DFT results

formula	system	functional	remark	E_vac − E_VBM [eV]
ordered In0.5Ga0.5Te	atomically thin sheet, bilayer, 0° twist, Te atop Te	PBE+D3(BJ)	doubtful	5.07
BiSbSe2Te	sheet, two layers, parallel, Se over Bi	rVV10	-	5.61
gallium monoselenide	atomically thin sheet	HSE06@PBE	-	6.32
stannic sulfide	atomically thin sheet, 180°-twisted bilayer, S-on-S stacking	LDA	-	6.91
tungsten(IV) sulfide	atomically thin sheet, bilayer, 0° twist, S atop W	PBE+D3(BJ)	doubtful	5.26
Hf2N2IBr	atomically thin sheet, 2L, θ = 180°, I atop Hf	LDA	doubtful	5.56
MoTe2	sheet, two layers, turned 180°, Te over Te	r2SCAN+rVV10	-	5.02
cobaltous bromide	atomically thin sheet, untwisted bilayer, Br over a subsurface Br site of the other layer	vdW-DF2	-	6.38
VPO3	atomically thin sheet, untwisted bilayer, O over a subsurface O site of the other layer	PBE+D3(BJ)	doubtful: the cells may be in different spin or electronic states, so their differences needn't come from the stated change	4.42
cadmium dibromide	atomically thin sheet, bilayer, 0° twist, Br atop Cd	HSEsol	-	8.09
dibismuth triselenide	atomically thin sheet	HSE06	-	6.37
TlLuPI	atomically thin sheet	rev-vdW-DF2	doubtful	5.51
Bi2MnTe4	atomically thin sheet, untwisted bilayer, Te over a subsurface Te site of the other layer	LDA	-	4.79
diantimony triselenide	atomically thin sheet, 180°-twisted bilayer, Se-on-Se stacking	revPBE+D3(BJ)	-	5.12
WSeTe	atomically thin sheet, bilayer, 0° twist, Te atop Se	r2SCAN+rVV10	doubtful	5.51
Bi2SeTe2	atomically thin sheet, bilayer, 0° twist, Te atop Bi	MS2	doubtful	5.88
WSSe	atomically thin sheet, 2L, θ = 180°, S atop Se	LAK	doubtful	4.41
InTe	sheet, two layers, turned 180°, Te over Te	HSE03	-	5.48
GaInSeTe	atomically thin sheet, bilayer, 0° twist, Te atop In	optB88-vdW	doubtful	5.87
GaScS3	atomically thin sheet	HSE06	doubtful	5.52
gallium monosulfide	atomically thin sheet, bilayer, 0° twist, S atop Ga	r2SCAN+D3(BJ)	-	6.25
PbI2	sheet, two layers, parallel, I over I	LDA	-	6.24
indium(II) selenide	atomically thin sheet, bilayer, 0° twist, Se at the hollow site	PBE+D3(BJ)	-	5.63
BiAsSe2Te	atomically thin sheet	LDA	doubtful	5.82
GeBrI	atomically thin sheet, 2L, θ = 180°, I atop Br	rev-vdW-DF2	doubtful	6.56
hafnium(IV) selenide	atomically thin sheet, bilayer, 0° twist, Se atop Se	PBE+D3(BJ)	-	6.12
boron monophosphide	atomically thin sheet, 180°-twisted bilayer, B-on-B stacking	rev-vdW-DF2	-	5.33
indium(II) sulfide	atomically thin sheet, 2L, θ = 180°, S atop In	PBE+D3(BJ)	-	6.13
In2SeS	sheet, two layers, parallel, S over a hollow	PBEsol+D3(BJ)	doubtful	5.66
zirconium disulphide	atomically thin sheet, bilayer, 180° twist, S above subsurface S	LDA	doubtful	6.41
BiSbSTe2	sheet	optB88-vdW	-	5.32
cadmium diiodide	atomically thin sheet, bilayer, 0° twist, I atop Cd	PBE+D3(BJ)	-	6.26